{"compound": "half-Heusler PdScSb", "method": "r2SCAN", "G-modulus [GPa]": 51, "Young's modulus E [GPa]": 131}
{"compound": "Ga3Na3SiSe8", "space_group": "P4/nbm, no. 125", "method": "r2SCAN+rVV10", "G-modulus [GPa]": 14, "Young's modulus E [GPa]": 35}
{"compound": "V-Ru-Pd compound V2RuPd", "space_group": "P4/nmm, no. 129", "method": "r2SCAN", "magnetic moment [Bohr magnetons per atom]": 0.00}
{"compound": "Mg2ZnN2", "space_group": "I4/mmm", "system": "interstitial He", "method": "r2SCAN", "interstitial helium binding energy [eV]": -0.24, "ΔV on adding one He atom [Å^3]": 1.1, "change in total magnetization of the cell upon insertion of one He atom [μ_B]": 0.00}
{"compound": "Cu2CdIn2Se5 (copper cadmium indium selenide)", "space_group": "Cm, no. 8", "method": "r2SCAN+rVV10", "atomic volume [Å³/atom]": 25.1}
{"compound": "Mo4CrGe3 (molybdenum chromium germanide)", "space_group": "I4/mcm, no. 140", "method": "r2SCAN", "bulk modulus B [GPa]": 208}
{"compound": "Si2TeSe3", "space_group": "P42nm", "method": "HSE06", "theoretical direct band gap [eV]": 1.45}
{"compound": "TiAs2O7", "space_group": "P21/c", "method": "HSE06", "theoretical band gap [eV]": 4.77}
{"compound": "Cs4BeGa3Ti3O12(AsO4)", "space_group": "P21", "system": "neutral O vacancy, O-rich", "method": "HSE06", "defect formation enthalpy ΔHf [eV]": 2.39}
{"compound": "Hf-Sn compound HfSn2", "space_group": "P6222, no. 180", "system": "(11-21) facet", "method": "r2SCAN", "electron work function [eV]": 4.18}
{"compound": "Li2GeO6H6", "space_group": "P-3, no. 147", "method": "r2SCAN+rVV10", "G-modulus [GPa]": 28, "Young's modulus E [GPa]": 71}
{"compound": "NbWB (niobium tungsten boride)", "space_group": "C2/m, no. 12", "method": "r2SCAN", "magnetic moment [Bohr magnetons per atom]": 0.00}
{"compound": "Si4O11B2", "space_group": "P1, no. 1", "method": "r2SCAN+rVV10", "bulk modulus B [GPa]": 26}
{"compound": "KLiO (potassium lithium oxide)", "space_group": "P4/nmm, no. 129", "system": "wavelength: 193, thickness: 1000, diameter: 30, bias: 2, gap: HSE06, bands: semilocal", "method": "a photodiode's simulation (drift-diffusion, with HSE06's gap and AMSET on r2SCAN's bands)", "PD bandwidth [GHz]": 6.57, "quantum efficiency η at λ = 193 nm [%]": 100, "product of 3 dB bandwidth and QE [GHz]": 6.57, "saturation current density J_sat [A/cm²]": 704.7}
{"compound": "Mg-Rh-Sn compound MgRhSn2", "space_group": "C2/m, no. 12", "system": "(010) facet", "method": "r2SCAN", "electron work function [eV]": 4.33}
{"compound": "Cu2BeSnTe4 (copper beryllium tin telluride)", "space_group": "I-4, no. 82", "system": "(110) facet", "method": "r2SCAN+rVV10", "remark": "may be polar", "surface formation energy [J/m²]": 0.56}
{"compound": "BaZrSb2 (barium zirconium antimonide)", "space_group": "I-42d, no. 122", "method": "HSE06+D3", "formation energy from the elements [eV per atom]": -0.61}
{"compound": "Sr3Hf4N7", "space_group": "P21/m", "method": "r2SCAN", "E_surf for the lowest-energy termination of the most easily formed face [J/m²]": 0.87}
{"compound": "Be4AlSi2C4N", "space_group": "P3m1", "system": "interstitial H", "method": "the study of a defect (r2SCAN, against HSE06's band edges)", "formation energy of the defect with the Fermi level at mid-gap, under growth conditions that favour it [eV]": 2.18}
{"compound": "BaFe3Si3 (barium iron silicide)", "space_group": "P63/m, no. 176", "method": "r2SCAN, with faces that a learned potential relaxed and DFT didn't", "E_form of a 5 nm particle from MLFF-relaxed slabs not re-relaxed in DFT [eV per atom]": 0.090}
{"compound": "Ni17AgSn4Se4 (nickel silver tin selenide)", "space_group": "P4mm, no. 99", "method": "r2SCAN", "formation energy from the elements [eV per atom]": -0.17}
{"compound": "Na2Sr4O10", "space_group": "C2/m, no. 12", "system": "(001) facet", "method": "r2SCAN", "E_vac − E_VBM [eV]": 4.17}
{"compound": "Ca2BiI", "space_group": "C2/c", "method": "r2SCAN+rVV10", "magnetic moment [Bohr magnetons per atom]": 0.00}
{"compound": "AlCdMgLiTe4", "space_group": "I-4, no. 82", "method": "HSE06+D3", "formation energy from the elements [eV per atom]": -0.76}